Computed values

crystal	case	functional	remark	result
Ga-Zn-O in the amorphous phase (Ga:Zn at. ratio 1:2)	Zn atom (neighbours O at 1.92, 1.96 and 2.00 Å; H at 1.65 Å; nearest metal Zn at 2.62 Å; 1.65 Å from the defect) at an O vacancy holding one H (charge +1; as H on metal; the missing O was bonded to 1 Ga and 3 Zn; nearest metals Zn at 1.8 Å, Zn at 1.9 Å, Zn at 2.8 Å, Ga at 3.0 Å and Zn at 3.2 Å)	LAK on r2SCAN geometries	such values missed their lab check; a learned potential made the glass; includes a lasting rearrangement of the glass	⁶⁷Zn quadrupole coupling C_Q (eQV_zz/h) 13.3 MHz; η$_{Q}$ 0.21
In-Zn-O in the amorphous phase (In:Zn at. ratio 1:5)	Zn atom (bonded to 4 O; 3.84 Å from the defect) at an O vacancy (charge 0; the missing O was bonded to 4 Zn; nearest metals Zn at 1.7 Å, Zn at 1.7 Å, Zn at 1.8 Å, Zn at 2.4 Å and Zn at 3.2 Å)	DFT (r2SCAN)	such values missed their lab check; a learned potential made the glass	⁶⁷Zn quadrupole coupling C_Q (eQV_zz/h) -24.1 MHz; η$_{Q}$ 0.46
amorphous In-Ga-Zn-O (In:Ga:Zn = 2:1:2)	Zn atom (bonded to 3 O and 1 H; to 4 O without the defect; 1.74 Å from the defect) at an O vacancy with one H 3.2 Å away (charge -1; as H on metal; the missing O was bonded to 1 In, 1 Ga and 2 Zn; the metals nearest to the vacant site are Ga at 1.5 Å, In at 1.9 Å, Zn at 2.2 Å, In at 3.0 Å and In at 3.6 Å)	HSE06 on r2SCAN geometries	such values missed their lab check; a learned potential made the glass; metals trap two of the electrons, and in HSE06 such forms are almost never as stable as charge +1	⁶⁷Zn quadrupole coupling C_Q (eQV_zz/h) 35.1 MHz
amorphous In-Ga-Zn-O (In:Ga:Zn = 2:1:3)	Zn atom (bonded to 4 O; 3.69 Å from the defect) at interstitial H (charge -1; as H on metal; nearest metals In at 1.9 Å, In at 2.5 Å, In at 2.5 Å, Zn at 2.5 Å and Ga at 2.7 Å)	DFT (r2SCAN)	such values missed their lab check; a learned potential made the glass; usually not the lowest form at this charge; the sign means little, as η is near 1	⁶⁷Zn quadrupole coupling C_Q (eQV_zz/h) -22.2 MHz; η$_{Q}$ 0.92
Ga-Zn-O in the amorphous phase (Ga:Zn at. ratio 1:1)	Zn atom (bonded to 4 O at 1.91 to 2.09 Å), defect-free, quenched sample 5	LAK on r2SCAN geometries	such values missed their lab check; a learned potential made the glass	⁶⁷Zn quadrupole coupling C_Q (eQV_zz/h) 23.0 MHz
amorphous In-Ga-Zn-O (In:Ga:Zn = 1:3:2)	Zn atom (bonded to 4 O; to 3 O without the defect; 3.50 Å from the defect) at an O vacancy with one H 2.2 Å away (charge -1; as H on metal; the missing O was bonded to 3 Ga; the metals nearest to the vacant site are Ga at 1.6 Å, Ga at 1.6 Å, Ga at 2.5 Å, Ga at 3.2 Å and Ga at 3.3 Å)	DFT (r2SCAN)	such values missed their lab check; a learned potential made the glass; metals trap two of the electrons, and in HSE06 such forms are almost never as stable as charge +1	⁶⁷Zn quadrupole coupling C_Q (eQV_zz/h) 28.1 MHz; η$_{Q}$ 0.70
amorphous In-Ga-Zn-O (In:Ga:Zn = 3:2:1)	Zn atom (bonded to 5 O; to 4 O without the defect; 2.65 Å from the defect) at an O vacancy holding two H (charge 0; as two H on metals; the missing O was bonded to 2 In, 1 Ga and 1 Zn; nearest metals Zn at 1.7 Å, Ga at 2.0 Å, In at 2.8 Å, In at 2.8 Å and In at 3.2 Å)	HSE06 on r2SCAN geometries	such values missed their lab check; a learned potential made the glass; includes a lasting rearrangement of the glass	⁶⁷Zn quadrupole coupling C_Q (eQV_zz/h) 36.8 MHz
In-Zn-O in the amorphous phase (In:Zn at. ratio 1:2)	Zn atom (bonded to 4 O; 2.61 Å from the defect) at interstitial H (charge +1; as a hydroxyl; nearest metals Zn at 2.3 Å, Zn at 2.4 Å, Zn at 2.6 Å, Zn at 2.6 Å and Zn at 2.6 Å)	DFT (r2SCAN)	such values missed their lab check; a learned potential made the glass	⁶⁷Zn quadrupole coupling C_Q (eQV_zz/h) 25.3 MHz; η$_{Q}$ 0.78
amorphous InGaZnO$_{4}$ quenched at 3 K/ps	Zn atom (with a share of the trapped electrons; neighbours O at 1.94, 2.08 and 2.32 Å; H at 1.75 Å; nearest metal Ga at 2.53 Å; 1.33 Å from the defect) at an O vacancy holding one H (charge -1; as H on metal; the missing O was bonded to 1 In, 1 Ga and 2 Zn; nearest metals Zn at 1.3 Å, Ga at 1.9 Å, Zn at 1.9 Å, In at 2.6 Å and Ga at 3.2 Å)	LAK on r2SCAN geometries	such values missed their lab check; a learned potential made the glass; it may ionize in a larger cell; metals trap two of the electrons, and in HSE06 such forms are almost never as stable as charge +1	⁶⁷Zn quadrupole coupling C_Q (eQV_zz/h) -24.0 MHz; η$_{Q}$ 0.34
amorphous In-Ga-Zn-O (In:Ga:Zn = 1:1:2)	Zn atom (bonded to 5 O; 3.55 Å from the defect) at an O vacancy (charge 0; the missing O was bonded to 2 In, 1 Ga and 1 Zn; nearest metals Ga at 1.6 Å, In at 1.9 Å, Zn at 2.3 Å, In at 2.7 Å and Ga at 3.0 Å)	HSE06 on r2SCAN geometries	such values missed their lab check; a learned potential made the glass; includes a lasting rearrangement of the glass	⁶⁷Zn quadrupole coupling C_Q (eQV_zz/h) 17.4 MHz
amorphous In-Ga-Zn oxide (In:Ga:Zn = 5:1:6)	Zn atom (bonded to 4 O; 2.45 Å from the defect) at an O vacancy holding two H (charge 0; as two H on metals; the missing O was bonded to 1 In and 2 Zn; nearest metals Zn at 1.9 Å, In at 2.1 Å, Zn at 2.1 Å, Zn at 2.8 Å and Zn at 3.0 Å)	HSE06 on r2SCAN geometries	such values missed their lab check; a learned potential made the glass; includes a lasting rearrangement of the glass	⁶⁷Zn quadrupole coupling C_Q (eQV_zz/h) 25.2 MHz
amorphous Ga-Zn oxide (Ga:Zn = 1:5)	Zn atom (bonded to 4 O at 1.88 to 2.10 Å) (the higher in coupling of 2 such), defect-free, quenched sample 5	r2SCAN with semicore states	such values missed their lab check; a learned potential made the glass; the sign means little, as η is near 1	⁶⁷Zn quadrupole coupling C_Q (eQV_zz/h) 24.6 MHz
amorphous In-Ga-Zn-O (In:Ga:Zn = 2:3:1)	Zn atom (bonded to 5 O at 2.02 to 2.17 Å), defect-free, quenched sample 5	LAK on r2SCAN geometries	such values missed their lab check; a learned potential made the glass	⁶⁷Zn quadrupole coupling C_Q (eQV_zz/h) -9.1 MHz
amorphous In-Ga-Zn-O (In:Ga:Zn = 10:1:1)	Zn atom (bonded to 4 O; 3.07 Å from the defect) at an O vacancy (charge +2; the missing O was bonded to 3 In and 1 Zn; nearest metals In at 2.0 Å, Zn at 2.2 Å, In at 2.2 Å, In at 2.9 Å and Zn at 3.1 Å)	HSE06 on r2SCAN geometries	such values missed their lab check; a learned potential made the glass; includes a lasting rearrangement of the glass	⁶⁷Zn quadrupole coupling C_Q (eQV_zz/h) 17.5 MHz
Ga-Zn-O in the amorphous phase (Ga:Zn at. ratio 2:1)	Zn atom (bonded to 4 O at 1.91 to 2.12 Å), defect-free, quenched sample 5	LAK on r2SCAN geometries	such values missed their lab check; a learned potential made the glass; the sign means little, as η is near 1	⁶⁷Zn quadrupole coupling C_Q (eQV_zz/h) -15.8 MHz
In-Zn-O in the amorphous phase (In:Zn at. ratio 1:1)	Zn atom (bonded to 4 O; 3.51 Å from the defect) at interstitial H (charge -1; as a hydroxyl; nearest metals Zn at 2.4 Å, Zn at 2.5 Å, Zn at 2.8 Å, Zn at 2.8 Å and Zn at 2.8 Å)	HSE06 on r2SCAN geometries	such values missed their lab check; a learned potential made the glass; it may ionize in a larger cell; metals trap two of the electrons, and in HSE06 such forms are almost never as stable as charge +1	⁶⁷Zn quadrupole coupling C_Q (eQV_zz/h) 26.5 MHz